Q: What does DFT (r2SCAN) give for monoclinic Cu₂Ag₅Au₄ (P2/m, monoclinic)?
A: The mean net atomic charge of Cu from Bader analysis is 0.29 e, the mean net atomic charge of Ag from Bader analysis is 0.16 e and the mean net atomic charge of Au from Bader analysis is -0.35 e.

Task: estimate the r2SCAN+rVV10 result for monoclinic IrAsTe₄ (P2/m, monoclinic).
Answer: mean net atomic charge of Ir from Bader analysis -0.38 e, mean net atomic charge of As from Bader analysis 0.07 e and mean net atomic charge of Te from Bader analysis 0.08 e

Q: What does DFT (r2SCAN) give for tetragonal Ti₃Ge (I4̄, tetragonal)?
A: The mean net atomic charge of Ti from Bader analysis is 0.70 e and the mean net atomic charge of Ge from Bader analysis is -2.10 e.

Task: estimate the r2SCAN+rVV10 result for tetragonal Sr₃BiSe₄ (I4/mmm, tetragonal).
Answer: mean net atomic charge of Sr from Bader analysis 1.51 e, mean net atomic charge of Bi from Bader analysis 0.70 e and mean net atomic charge of Se from Bader analysis -1.31 e

Task: estimate the DFT (r2SCAN) result for Ba3Bi2ZnO9 (P-3m1).
Answer: mean net atomic charge of Ba from Bader analysis 1.60 e, mean net atomic charge of Bi from Bader analysis 2.54 e, mean net atomic charge of Zn from Bader analysis 1.44 e and mean net atomic charge of O from Bader analysis -1.26 e

Task: estimate the r2SCAN+U result for monoclinic Rb₂UBr₂Cl₄ (C2/m, monoclinic).
Answer: mean net atomic charge of Rb from Bader analysis 0.89 e, mean net atomic charge of U from Bader analysis 2.36 e, mean net atomic charge of Br from Bader analysis -0.68 e and mean net atomic charge of Cl from Bader analysis -0.70 e

Task: estimate the r2SCAN+rVV10 result for Ca4Te2SeS (P2/m).
Answer: mean net atomic charge of Ca from Bader analysis 1.49 e, mean net atomic charge of Te from Bader analysis -1.45 e, mean net atomic charge of Se from Bader analysis -1.51 e and mean net atomic charge of S from Bader analysis -1.55 e

Task: estimate the r2SCAN+rVV10 result for rhombohedral Cs₄CdSb₂ (R3̄m, rhombohedral).
Answer: mean net atomic charge of Cs from Bader analysis 0.70 e, mean net atomic charge of Cd from Bader analysis -0.16 e and mean net atomic charge of Sb from Bader analysis -1.32 e

Q: What does DFT (r2SCAN) give for Zr4Co4Si7 (I4/mmm)?
A: The mean net atomic charge of Zr from Bader analysis is 1.41 e, the mean net atomic charge of Co from Bader analysis is -0.64 e and the mean net atomic charge of Si from Bader analysis is -0.44 e.

Q: What does r2SCAN+rVV10 give for trigonal LaAuSb (P3m1, trigonal)?
A: The mean net atomic charge of La from Bader analysis is 1.61 e, the mean net atomic charge of Au from Bader analysis is -1.13 e and the mean net atomic charge of Sb from Bader analysis is -0.47 e.

Q: What does r2SCAN+rVV10 give for CsTlGeOS2 (C2/m)?
A: The mean net atomic charge of Cs from Bader analysis is 0.83 e, the mean net atomic charge of Tl from Bader analysis is 0.58 e, the mean net atomic charge of Ge from Bader analysis is 1.83 e, the mean net atomic charge of O from Bader analysis is -1.29 e and the mean net atomic charge of S from Bader analysis is -0.98 e.

Task: estimate the DFT (r2SCAN) result for triclinic VTe₄O₁₂ (P1, triclinic).
Answer: mean net atomic charge of V from Bader analysis 2.16 e, mean net atomic charge of Te from Bader analysis 2.97 e and mean net atomic charge of O from Bader analysis -1.17 e

Task: estimate the DFT (r2SCAN) result for rhombohedral Sr₃CaSi₈ (R32, rhombohedral).
Answer: mean net atomic charge of Sr from Bader analysis 1.37 e, mean net atomic charge of Ca from Bader analysis 1.41 e and mean net atomic charge of Si from Bader analysis -0.69 e

Task: estimate the DFT (r2SCAN) result for V2MnFe (Fm-3m).
Answer: mean net atomic charge of V from Bader analysis 0.68 e, mean net atomic charge of Mn from Bader analysis -0.59 e and mean net atomic charge of Fe from Bader analysis -0.76 e

Q: What does DFT (r2SCAN) give for tetragonal bismuth copper oxysulfide (P4/nmm, tetragonal)?
A: The mean net atomic charge of Bi from Bader analysis is 1.82 e, the mean net atomic charge of Cu from Bader analysis is 0.47 e, the mean net atomic charge of O from Bader analysis is -1.24 e and the mean net atomic charge of S from Bader analysis is -1.05 e.

Task: estimate the DFT (r2SCAN) result for tetragonal MgPt₂Ag (P4/mmm, tetragonal).
Answer: mean net atomic charge of Mg from Bader analysis 1.64 e, mean net atomic charge of Pt from Bader analysis -0.80 e and mean net atomic charge of Ag from Bader analysis -0.05 e

Task: estimate the r2SCAN+U result for MgNi2O4 (Cmcm).
Answer: mean net atomic charge of Mg from Bader analysis 1.77 e, mean net atomic charge of Ni from Bader analysis 1.44 e and mean net atomic charge of O from Bader analysis -1.16 e

Task: estimate the DFT (r2SCAN) result for trigonal Fe₇Al₂ (P3̄m1, trigonal).
Answer: mean net atomic charge of Fe from Bader analysis -0.41 e and mean net atomic charge of Al from Bader analysis 1.42 e

Task: estimate the DFT (r2SCAN) result for tetragonal CrNi₅Sb (P4/mmm, tetragonal).
Answer: mean net atomic charge of Cr from Bader analysis 0.86 e, mean net atomic charge of Ni from Bader analysis -0.22 e and mean net atomic charge of Sb from Bader analysis 0.24 e

Task: estimate the r2SCAN+U result for orthorhombic Fr₂PuO₃ (Cmc2₁, orthorhombic).
Answer: mean net atomic charge of Fr from Bader analysis 0.83 e, mean net atomic charge of Pu from Bader analysis 2.28 e and mean net atomic charge of O from Bader analysis -1.32 e

Task: estimate the DFT (r2SCAN) result for orthorhombic Ba₈InAl₂ (Immm, orthorhombic).
Answer: mean net atomic charge of Ba from Bader analysis 0.82 e, mean net atomic charge of In from Bader analysis -2.20 e and mean net atomic charge of Al from Bader analysis -2.17 e

Task: estimate the DFT (r2SCAN) result for orthorhombic Zr₅Ga₆ (Cmmm, orthorhombic).
Answer: mean net atomic charge of Zr from Bader analysis 1.36 e and mean net atomic charge of Ga from Bader analysis -1.13 e

Task: estimate the DFT (r2SCAN) result for monoclinic Li₃CeU₂S₆ (C2/m, monoclinic).
Answer: mean net atomic charge of Li from Bader analysis 0.91 e, mean net atomic charge of Ce from Bader analysis 1.79 e, mean net atomic charge of U from Bader analysis 1.92 e and mean net atomic charge of S from Bader analysis -1.39 e

Task: estimate the DFT (r2SCAN) result for Pd3AgAu (C2/m).
Answer: mean net atomic charge of Pd from Bader analysis -0.01 e, mean net atomic charge of Ag from Bader analysis 0.20 e and mean net atomic charge of Au from Bader analysis -0.17 e